Computed values

r2SCAN+U run on Ni6GeO8 (Fm-3m), neutral vacant O site, O-rich finished: defect formation enthalpy ΔHf = 4.67 eV